Calculated properties

As1 B7 N6 (I-4m2) by PBEsol → near-Fermi-level density of states (DOS, window half-width ≈ 0.4 eV) 0.067 states/eV per atom
Cd1 Te5 (Pmna) by PBEsol → near-Fermi-level density of states (DOS, window half-width ≈ 0.4 eV) 0.512 states/eV per atom
Al1 C4 Si1 Ta6 (P-6m2) by r2SCAN → near-Fermi-level density of states (DOS, window half-width ≈ 0.4 eV) 0.306 states/eV per atom
ordered Ta0.375Nb0.625N (P3m1), +3% equibiaxial strain in (0001) by r2SCAN → near-Fermi-level density of states (DOS, window half-width ≈ 0.4 eV) 0.095 states/eV per atom, strain energy 44.94 meV per atom, average in-plane normal stress (+ tensile, − compressive) 21.11 GPa
ordered PtSe1.5Te0.5 (P-3m1), -2% equibiaxial strain in (0001) by r²SCAN+D3(BJ) → near-Fermi-level density of states (DOS, window half-width ≈ 0.4 eV) 0.260 states/eV per atom, strain energy 8.111 meV per atom, average in-plane normal stress (+ tensile, − compressive) -2.556 GPa
C1 N5 V6 (P2/m) by LDA → near-Fermi-level density of states (DOS, window half-width ≈ 0.4 eV) 0.785 states/eV per atom
C1 In1 Mn3 (Pm-3m), ferromagnetic (111) planes stacked antiferromagnetically by r2SCAN → near-Fermi-level density of states (DOS, window half-width ≈ 0.4 eV) 0.810 states/eV per atom, highest spin moment of any atom 2.771 μB
Co5 Mn1 O12 (C2/m) by PBE+D3(BJ) → near-Fermi-level density of states (DOS, window half-width ≈ 0.4 eV) 0.728 states/eV per atom, spin polarization near EF -58.78 %
CuMgO2 (P4/mmm), on the lattice of CuMnO2 by PBEsol → near-Fermi-level density of states (DOS, window half-width ≈ 0.4 eV) 0.393 states/eV per atom, highest spin moment of any atom 0.000 μB
C5 Ta3 W3 (Cm) by PBE → near-Fermi-level density of states (DOS, window half-width ≈ 0.4 eV) 0.389 states/eV per atom
Co2 Ni1 Ru1 Si8 (Pmmm) by optB86b-vdW → near-Fermi-level density of states (DOS, window half-width ≈ 0.4 eV) 0.339 states/eV per atom
C5 Si1 Sn6 (Cm), at p = 6 GPa by r²SCAN+D3(BJ) → near-Fermi-level density of states (DOS, window half-width ≈ 0.4 eV) 0.238 states/eV per atom